Computed values

* SrTlO₂Br in P2₁/m, no. 11: PBEsol (remark: without LO-TO splitting) highest Γ-point phonon frequency 579 cm-1
* GaB₂P₂Sb in P3m1, no. 156: PET-MAD-S 1.6 (machine-learned potential) (remark: without LO-TO splitting) highest Γ-point phonon frequency 737 cm-1
* Zr4ZnIn in C2/m: PBEsol (remark: without LO-TO splitting) highest Γ-point phonon frequency 206 cm-1
* Mg3AuAg2 in P4/mmm: PBEsol (remark: without LO-TO splitting) highest Γ-point phonon frequency 269 cm-1
* Pt₂AgB in P2₁/m, no. 11: PET-OMat-S (machine-learned potential) (remark: without LO-TO splitting) highest Γ-point phonon frequency 576 cm-1
* Cs₂RbI₃ in Immm, no. 71: SevenNet-0 (machine-learned potential) (remark: without LO-TO splitting) highest Γ-point phonon frequency 64 cm-1
* Y₆RuSb₂ in P6̄2m, no. 189: PBEsol (remark: without LO-TO splitting) highest Γ-point phonon frequency 191 cm-1
* BaCuCrTe₃ in P2₁/m, no. 11: MACE-MPA-0 (machine-learned potential) (remark: without LO-TO splitting) highest Γ-point phonon frequency 206 cm-1
* CsMgTlTe₂ in C2/m, no. 12: PBEsol (remark: without LO-TO splitting) highest Γ-point phonon frequency 260 cm-1
* W₂IrRh in I4/mmm, no. 139: PBEsol (remark: without LO-TO splitting) highest Γ-point phonon frequency 226 cm-1
* HfZr₃N₂ in Amm2, no. 38: MACE-MPA-0 (machine-learned potential) (remark: without LO-TO splitting) highest Γ-point phonon frequency 463 cm-1
* ScPt₄Al₃ in R3̄m, no. 166: MACE-MPA-0 (machine-learned potential) (remark: without LO-TO splitting) highest Γ-point phonon frequency 372 cm-1